Crystal, Functional, Remark, Result
CdGeAs₂(101) [I4̄2d] on a ZnIn₂Te₄(100) [I4̄] substrate, r2SCAN+rVV10 with HSE06 band edges, -, valence band offset (CdGeAs₂ relative to ZnIn₂Te₄) 0.0454 eV; conduction band offset (CdGeAs₂ relative to ZnIn₂Te₄) -0.947 eV
4H SiC(112̄0) on a Sr₂Ge(100) [Pnma] substrate, r2SCAN+rVV10 with HSE06 band edges, -, valence band offset (SiC relative to Sr₂Ge) -0.914 eV; conduction band offset (SiC relative to Sr₂Ge) 1.44 eV
ZnPtF₆(011̄2) [R3̄] on a LaAlO₃(101̄4) [R3̄c] substrate, r2SCAN+rVV10 with HSE06 band edges, -, valence band offset (ZnPtF₆ relative to LaAlO₃) -1.07 eV; conduction band offset (ZnPtF₆ relative to LaAlO₃) -2.04 eV
"ZnGeN₂(010) [Pna2₁] on a Cu₂ZnSnS₄(100) [I4̄] substrate, coincidence cell 2", r2SCAN+rVV10 with HSE06 band edges, -, valence band offset (ZnGeN₂ relative to Cu₂ZnSnS₄) -1.74 eV; conduction band offset (ZnGeN₂ relative to Cu₂ZnSnS₄) 0.191 eV
P63/m LaBr3(10-10) on P63/mmc MoSe2(0001), r2SCAN+rVV10 with HSE06 band edges, -, valence band offset (LaBr₃ relative to MoSe₂) -2.25 eV; conduction band offset (LaBr₃ relative to MoSe₂) 0.752 eV
SiC(110) [F4̄3m] on a RbHoO₂(101̄4) [R3̄m] substrate, r2SCAN+rVV10 with HSE06 band edges, 4f levels left out, valence band offset (SiC relative to RbHoO₂) 1.83 eV; conduction band offset (SiC relative to RbHoO₂) -1.01 eV
Pm-3m SrZrO3(110) on P21/c As2S3(010), r2SCAN+rVV10 with HSE06 band edges, -, valence band offset (SrZrO₃ relative to As₂S₃) -1.75 eV; conduction band offset (SrZrO₃ relative to As₂S₃) 0.396 eV
SrCaSi(100) [Pnma] on a ZnTe(110) [F4̄3m] substrate, r2SCAN+rVV10 with HSE06 band edges, -, valence band offset (SrCaSi relative to ZnTe) 0.635 eV; conduction band offset (SrCaSi relative to ZnTe) -0.558 eV
"CdTe(111)B [F4̄3m] on an Al₂O₃(0001) [R3̄c] substrate, coincidence cell 2", r2SCAN+rVV10 with HSE06 band edges, -, valence band offset (CdTe relative to Al₂O₃) 1.25 eV; conduction band offset (CdTe relative to Al₂O₃) -5.66 eV
Y₂O₃(110) [Ia3̄] on a Gd₂O₃(110) [Ia3̄] substrate, r2SCAN+rVV10 with HSE06 band edges, 4f levels left out, valence band offset (Y₂O₃ relative to Gd₂O₃) -0.182 eV; conduction band offset (Y₂O₃ relative to Gd₂O₃) 0.105 eV
I-42d CuBSe2(101) on F-43m GaN(110), r2SCAN+rVV10 with HSE06 band edges, -, valence band offset (CuBSe₂ relative to GaN) 1.66 eV; conduction band offset (CuBSe₂ relative to GaN) 0.998 eV
Sc₄C₃(110) [I4̄3d] on a LaAlO₃(110) [Pm3̄m] substrate, r2SCAN+rVV10 with HSE06 band edges, -, valence band offset (Sc₄C₃ relative to LaAlO₃) 3.48 eV; conduction band offset (Sc₄C₃ relative to LaAlO₃) -0.421 eV